Simulation summary

Compound; Symmetry; System; Theory; Average isomer shift relative to CaSnO₃ or SnO₂ [mm/s]
BiSn₂Rb₂P; No. 156; 119Sn Mössbauer parameters; r2SCAN+rVV10; 2.44
Sn₄PtNi₃Ca₂; No. 115; 119Sn Mössbauer parameters; DFT (r2SCAN); 1.72
Sn₃InBa₂; No. 8; 119Sn Mössbauer parameters; DFT (r2SCAN); 2.12
Sn₃Ni₄Y₂; No. 64; 119Sn Mössbauer parameters; DFT (r2SCAN); 1.61
Sn₆Mg₆La; No. 71; 119Sn Mössbauer parameters; DFT (r2SCAN); 2.22
Sn₁₂MgLa₄; No. 229; 119Sn Mössbauer parameters; DFT (r2SCAN); 2.39
Sn₂RhLa₂; No. 12; 119Sn Mössbauer parameters; DFT (r2SCAN); 1.90
Sn₁₃Rh₄La₃; No. 223; 119Sn Mössbauer parameters; DFT (r2SCAN); 2.17
Sn₄In₂Ba₃; No. 12; 119Sn Mössbauer parameters; DFT (r2SCAN); 2.10
SnPd₂La₆; No. 71; 119Sn Mössbauer parameters; DFT (r2SCAN); 1.92
Sn₃GaRh₄La₂; No. 115; 119Sn Mössbauer parameters; DFT (r2SCAN); 1.67
Sr2NiCuSn4; Amm2; 119Sn Mössbauer spectrum; DFT (r2SCAN); 1.95
Sn₃Mo₂Sc₄C₃; No. 15; 119Sn Mössbauer parameters; DFT (r2SCAN); 2.11
Sn₃Pd₂RhSc₂Y; No. 38; 119Sn Mössbauer parameters; DFT (r2SCAN); 1.64
Sn₃GaIr₄Y₂; No. 115; 119Sn Mössbauer parameters; DFT (r2SCAN); 1.43
Sn₄La₁₀N₃; No. 139; 119Sn Mössbauer parameters; DFT (r2SCAN); 1.81
Sn₆Ru₄Sm; No. 121; 119Sn Mössbauer parameters; DFT (r2SCAN); 1.88
Sn₆Fe₆Tm; No. 191; 119Sn Mössbauer parameters; DFT (r2SCAN); 1.77
Y2PdSn4; Amm2; 119Sn Mössbauer spectrum; DFT (r2SCAN); 1.97
Sn₆Ni₄Sr; No. 121; 119Sn Mössbauer parameters; DFT (r2SCAN); 2.03
Sr2Ir4GaSn3; P-4m2; 119Sn Mössbauer spectrum; DFT (r2SCAN); 1.56
SnTmLi; No. 186; 119Sn Mössbauer parameters; DFT (r2SCAN); 1.73
Sn₃S₂Cl₂; No. 12; 119Sn Mössbauer parameters; r2SCAN+rVV10; 3.65
AcNiSn2; Cmcm; 119Sn Mössbauer spectrum; DFT (r2SCAN); 1.86
MnTi₃Sn₂P₆O₂₄; No. 146; 119Sn Mössbauer parameters; DFT (r2SCAN); 3.71
Sn₃Zn₂Sr₂; No. 63; 119Sn Mössbauer parameters; DFT (r2SCAN); 1.98
Au2InSn3; Ibam; 119Sn Mössbauer spectrum; DFT (r2SCAN); 2.64
Sn₃InNi; No. 12; 119Sn Mössbauer parameters; DFT (r2SCAN); 2.47
Sr2Pd4Sn3Bi; P-4m2; 119Sn Mössbauer spectrum; DFT (r2SCAN); 1.92
La3MgSn12; P4/mmm; 119Sn Mössbauer spectrum; DFT (r2SCAN); 2.55
TaNi12Sn3; P4/mmm; 119Sn Mössbauer spectrum; DFT (r2SCAN); 1.38
ScTiNi2Sn2; R3m; 119Sn Mössbauer spectrum; DFT (r2SCAN); 1.57